DFT results

| compound | space group | case | method | result |
|---|---|---|---|---|
| tetragonal GdVO4 (110) | I4_1/a | top layer half a layer of O, then half a layer of O and GdV | r²SCAN | filled surface states above valence top 0.46 eV; tensile surface stress averaged over directions 1.2 N/m |
| monoclinic Cu(C4H4N2)(SCN) | P2_1 | - | r2SCAN+rVV10 | layer thickness between outermost nuclei 10.00 Å; layer spacing in the crystal 8.12 Å; shortest contact between layers 2.40 Å |